DFT results

AlOBr (Pmmn) by PBE => average volume per atom 19 Å³ per atom
SrEu(CO3)2 (Pmm2) by r²SCAN => maximum magnetic moment on an individual atom 6.81 μ_B, spontaneous magnetization 0.71 T, ferromagnetic stabilization energy relative to the lowest competing magnetic order 1 meV per magnetic atom